Ta3W2C5 [C2/m], -4.5% biaxial strain in the (001) plane, other dimensions held / PBEsol / mean distance to the nearest neighbour: 2.103 Å / shortest distance from Ta to its first shell of neighbours: 2.104 Å / longest distance from Ta to its first shell of neighbours: 2.198 Å
Ga2AsBr [R3m, No. 160] / rev-vdW-DF2 (remark: doubtful) / electron effective mass: 0.17 electron masses
aluminum sulfide Al2S3 [P-3m1, No. 164] / LDA / bulk modulus: 46 GPa
magnesium zinc oxide MgZn4O5 [C2/m, No. 12], -1.5% biaxial strain in the (001) plane, other dimensions held / PBEsol / static dielectric constant: 19.2